First-principles data

[PBEsol + non-self-consistent spin-orbit coupling on rescaled r²SCAN geometries] RuSi in Pm-3m, free-standing (100) nanofilm (thickness 3.06 nm), 21 atomic layers, both faces Si-terminated, 300 K, current along [010] (remark: not checked against measurements): ballistic Landauer conductance per unit width at μ − EF = -0.2 eV = 20.9 G₀/nm, ballistic Landauer conductance per unit width at μ − EF = -0.1 eV = 20.2 G₀/nm, ballistic Landauer conductance per unit width at μ − EF = +0.1 eV = 17.8 G₀/nm, ballistic Landauer conductance per unit width at μ − EF = +0.2 eV = 17.3 G₀/nm
[PBEsol + non-self-consistent spin-orbit coupling on rescaled r²SCAN geometries] ZrSi2 in Cmcm, free-standing (010) nanofilm (thickness 0.99 nm), 6 atomic layers, both faces Si-terminated and cut 2.14 Å above the next Zr layer, 300 K, current along [100] (remark: not checked against measurements): ballistic conductance per unit width G/W = 11.1 G₀/nm, area-specific ballistic conductance G_bal/A = 0.874 ×10¹⁵ S/m², Sharvin conductance per unit area relative to the bulk value = 2.57, conductivity relative to bulk at the same constant relaxation time = 1.51
[GGA-PBEsol] Co in P6_3/mmc, free-standing (0001) nanofilm (thickness 0.79 nm), 4 atomic layers, with 9.6 F atoms/nm² adsorbed in an ordered layer on the top face, 300 K, current along [11-20] (remark: not checked against measurements; a lower magnetic state may have been missed): ballistic conductance per unit width G/W = 9.77 G₀/nm, area-specific ballistic conductance G_bal/A = 0.955 ×10¹⁵ S/m², Sharvin conductance per unit area relative to the bulk value = 0.856, conductivity relative to bulk at the same constant relaxation time = 0.748, relative contribution of the majority spin channel to the total ballistic conductance = 42 %, ballistic conductance relative to the clean film along the same crystal direction = 0.771
[PBEsol + non-self-consistent spin-orbit coupling on rescaled r²SCAN geometries] AlOs in Pm-3m, free-standing (111) nanofilm (thickness 1.82 nm), 21 atomic layers, both faces Al-terminated, 300 K, current along [10-1] (remark: not checked against measurements): ballistic conductance per unit width G/W = 17.6 G₀/nm, area-specific ballistic conductance G_bal/A = 0.751 ×10¹⁵ S/m², Sharvin conductance per unit area relative to the bulk value = 0.601, conductivity relative to bulk at the same constant relaxation time = 0.332
[PBEsol on rescaled r²SCAN geometries] Ta2N in P-3m1, free-standing (01-11) nanofilm (thickness 1.87 nm), 24 atomic layers, both faces Ta-terminated and cut 0.18 Å above the next N layer, 300 K, current along [11-2-3] (remark: not checked against measurements): ballistic conductance per unit width G/W = 14.0 G₀/nm, area-specific ballistic conductance G_bal/A = 0.582 ×10¹⁵ S/m², Sharvin conductance per unit area relative to the bulk value = 0.683, conductivity relative to bulk at the same constant relaxation time = 0.379
[PBEsol + non-self-consistent spin-orbit coupling on rescaled r²SCAN geometries] Mo3Si in Pm-3n, free-standing (100) nanofilm (thickness 0.92 nm), 7 atomic layers, both faces Mo/Si-terminated, 300 K, current along the more conductive in-plane <100> axis (remark: not checked against measurements): ballistic conductance per unit width G/W = 8.37 G₀/nm, area-specific ballistic conductance G_bal/A = 0.712 ×10¹⁵ S/m², Sharvin conductance per unit area relative to the bulk value = 0.885, conductivity relative to bulk at the same constant relaxation time = 0.567
[r²SCAN] ScAl2 in Fd-3m, free-standing (110) nanofilm (thickness 1.69 nm), 13 atomic layers, both faces Al-terminated, 300 K, current along [001] (remark: not checked against measurements): ballistic conductance per unit width G/W = 7.03 G₀/nm, area-specific ballistic conductance G_bal/A = 0.322 ×10¹⁵ S/m², Sharvin conductance per unit area relative to the bulk value = 0.603, conductivity relative to bulk at the same constant relaxation time = 0.396
[RPBE on rescaled r²SCAN geometries] Cu3Al in Pmmn, free-standing 0.42 nm thick (100) film, with the a axis shorter than b, 2 atomic layers, 300 K, current along [001] (remark: not checked against measurements): ballistic Landauer conductance per unit width at μ − EF = -0.2 eV = 4.41 G₀/nm, ballistic Landauer conductance per unit width at μ − EF = -0.1 eV = 4.90 G₀/nm, ballistic Landauer conductance per unit width at μ − EF = +0.1 eV = 6.72 G₀/nm, ballistic Landauer conductance per unit width at μ − EF = +0.2 eV = 6.56 G₀/nm
[r²SCAN] ZrN in Fm-3m, free-standing (100) nanofilm (thickness 2.29 nm), 10 atomic layers, 300 K, current along [011] (remark: not checked against measurements): ballistic Landauer conductance per unit width at μ − EF = -0.2 eV = 28.3 G₀/nm, ballistic Landauer conductance per unit width at μ − EF = -0.1 eV = 29.5 G₀/nm, ballistic Landauer conductance per unit width at μ − EF = +0.1 eV = 31.4 G₀/nm, ballistic Landauer conductance per unit width at μ − EF = +0.2 eV = 31.6 G₀/nm
[r²SCAN] Ir in Fm-3m, free-standing (100) nanofilm (thickness 5.01 nm), 26 atomic layers, 300 K, current along [001] (remark: not checked against measurements): ballistic conductance per unit width G/W = 111 G₀/nm, area-specific ballistic conductance G_bal/A = 1.71 ×10¹⁵ S/m², Sharvin conductance per unit area relative to the bulk value = 0.845, conductivity relative to bulk at the same constant relaxation time = 0.717
[r²SCAN] TiSi2 in Fddd, free-standing (001) nanofilm (thickness 1.07 nm), with a the shortest axis and c the longest, 5 atomic layers, with 5.1 Cl atoms/nm² adsorbed in an ordered layer on the top face, 300 K, current along [1-10] (remark: not checked against measurements): ballistic conductance per unit width G/W = 4.36 G₀/nm, area-specific ballistic conductance G_bal/A = 0.317 ×10¹⁵ S/m², Sharvin conductance per unit area relative to the bulk value = 0.510, conductivity relative to bulk at the same constant relaxation time = 0.339
[PBEsol on rescaled r²SCAN geometries] Re in P6_3/mmc, free-standing (0001) nanofilm (thickness 1.34 nm), 6 atomic layers, 300 K, current along [11-20] (remark: not checked against measurements): ballistic Landauer conductance per unit width at μ − EF = -0.2 eV = 25.0 G₀/nm, ballistic Landauer conductance per unit width at μ − EF = -0.1 eV = 22.8 G₀/nm, ballistic Landauer conductance per unit width at μ − EF = +0.1 eV = 18.7 G₀/nm, ballistic Landauer conductance per unit width at μ − EF = +0.2 eV = 16.7 G₀/nm